{"formula": "gaseous (SiMe2OMe)2O", "case": "name: 1,3-dimethoxytetramethyldisiloxane", "xc": "B2GP-PLYP-D3(BJ)//ωB97X-D3(BJ)", "ionization energy without geometry relaxation [eV]": 10.13}
{"formula": "gaseous MoCp2Me2", "case": "name: bis(cyclopentadienyl)dimethylmolybdenum", "xc": "PBE0-D3(BJ)//ωB97X-D3(BJ)", "remark": "not checked against measurements", "ionization energy without geometry relaxation [eV]": 5.98, "first adiabatic ionization energy [eV]": 5.78, "EA_adiab [eV]": 0.11, "E(neutral) − E(anion) at the anion's equilibrium geometry [eV]": 0.95}
{"formula": "gaseous TaCl5(py)", "case": "name: pentachloro(pyridine)tantalum", "xc": "r2SCAN-D4//ωB97X-D3(BJ)", "remark": "not checked against measurements", "ionization energy without geometry relaxation [eV]": 9.49, "first adiabatic ionization energy [eV]": 9.26, "vertical electron affinity [eV]": 1.97, "EA_adiab [eV]": 2.17, "E(neutral) − E(anion) at the anion's equilibrium geometry [eV]": 2.38}
{"formula": "gaseous MoO2Cl2(SMe2)", "case": "name: dichloro(dimethyl sulfide)dioxomolybdenum", "xc": "r2SCAN-D4//ωB97X-D3(BJ)", "remark": "not checked against measurements", "ionization energy without geometry relaxation [eV]": 9.67, "IE_ad (rearranged cation structure) [eV]": 8.54, "vertical electron affinity [eV]": 1.48, "EA_adiab [eV]": 2.10, "E(neutral) − E(anion) at the anion's equilibrium geometry [eV]": 2.32}
{"formula": "gaseous ZrBr", "case": "name: zirconium monobromide", "xc": "B2GP-PLYP-D3(BJ)//ωB97X-D3(BJ)", "remark": "a ground state's spin is unsure", "ionization energy without geometry relaxation [eV]": 6.52}
{"formula": "gaseous SiCl(NH2)", "case": "name: amidochlorosilicon", "xc": "ωB97M-V//ωB97X-D3(BJ)", "remark": "not checked against measurements", "ionization energy without geometry relaxation [eV]": 9.53, "first adiabatic ionization energy [eV]": 9.01, "EA_adiab [eV]": 0.07, "E(neutral) − E(anion) at the anion's equilibrium geometry [eV]": 0.96}
{"formula": "gaseous InMe2(OiPr)", "case": "name: isopropoxodimethylindium", "xc": "ωB97M-V//ωB97X-D3(BJ)", "remark": "not checked against measurements", "ionization energy without geometry relaxation [eV]": 8.93, "first adiabatic ionization energy [eV]": 8.10, "EA_adiab [eV]": 0.53, "E(neutral) − E(anion) at the anion's equilibrium geometry [eV]": 1.41}
{"formula": "gaseous FeBr2(CO)2", "case": "name: dibromodicarbonyliron", "xc": "PBE0-D3(BJ)//ωB97X-D3(BJ)", "remark": "not checked against measurements", "ionization energy without geometry relaxation [eV]": 8.95, "vertical electron affinity [eV]": 2.04, "EA_adiab [eV]": 2.75, "E(neutral) − E(anion) at the anion's equilibrium geometry [eV]": 3.16}
{"formula": "gaseous Ir(allyl)(CO)2", "case": "name: (allyl)dicarbonyliridium", "xc": "ωB97M-V//ωB97X-D3(BJ)", "remark": "not checked against measurements", "ionization energy without geometry relaxation [eV]": 8.02, "first adiabatic ionization energy [eV]": 7.83, "vertical electron affinity [eV]": 0.27, "EA_adiab [eV]": 0.55, "E(neutral) − E(anion) at the anion's equilibrium geometry [eV]": 0.83}
{"formula": "gaseous AlMe(SiMe3)", "case": "name: methyl(trimethylsilyl)aluminium", "xc": "B2GP-PLYP-D3(BJ)//ωB97X-D3(BJ)", "remark": "not checked against measurements", "ionization energy without geometry relaxation [eV]": 6.42, "first adiabatic ionization energy [eV]": 5.62, "vertical electron affinity [eV]": 0.55, "EA_adiab [eV]": 0.98, "E(neutral) − E(anion) at the anion's equilibrium geometry [eV]": 1.32}
{"formula": "gaseous TaF3(NH2)", "case": "name: amidotrifluorotantalum", "xc": "PBE0-D3(BJ)//ωB97X-D3(BJ)", "remark": "not checked against measurements", "ionization energy without geometry relaxation [eV]": 7.94, "first adiabatic ionization energy [eV]": 6.75, "vertical electron affinity [eV]": 0.32, "EA_adiab [eV]": 1.24, "E(neutral) − E(anion) at the anion's equilibrium geometry [eV]": 1.73}
{"formula": "gaseous OH", "case": "name: hydroxyl radical", "xc": "CCSD(T)//ωB97X-D3(BJ)", "remark": "not checked against measurements", "ionization energy without geometry relaxation [eV]": 13.02, "first adiabatic ionization energy [eV]": 12.92, "vertical electron affinity [eV]": 1.78, "E(neutral) − E(anion) at the anion's equilibrium geometry [eV]": 1.78}